First-principles data

Task: estimate the r2SCAN meta-GGA result for a Zn atom (bonded to 4 O; 3.70 Å from the defect) at an O vacancy with one H 2.8 Å away (charge -1; as H on metal; the missing O was bonded to 3 Ga; the metals nearest to the vacant site are Ga at 1.5 Å, Ga at 1.6 Å, Ga at 2.5 Å, Zn at 3.3 Å and Zn at 3.7 Å) in amorphous Ga-Zn-O with Ga:Zn = 1:2 (remark: such values missed their lab check; a learned potential made the glass; metals trap two of the electrons, and in HSE06 such forms are almost never as stable as charge +1).
Answer: C_Q(⁶⁷Zn) 12.4 MHz and asymmetry parameter η of the electric field gradient tensor 0.80

Q: What does LAK on r²SCAN geometries give for a Zn atom (neighbours O at 1.87, 1.93 and 2.15 Å; H at 1.76 Å; nearest metal Zn at 2.58 Å; 1.76 Å from the defect) at an O vacancy holding one H (charge -1; as H on metal; the missing O was bonded to 4 Zn; nearest metals Zn at 1.9 Å, Zn at 1.9 Å, Zn at 2.0 Å, Zn at 2.5 Å and In at 3.0 Å) in amorphous In-Zn oxide (In:Zn = 1:5) (remark: such values missed their lab check; a learned potential made the glass; it may ionize in a larger cell; metals trap two of the electrons, and in HSE06 such forms are almost never as stable as charge +1)?
A: The C_Q(⁶⁷Zn) is -27.5 MHz and the asymmetry parameter η of the electric field gradient tensor is 0.80.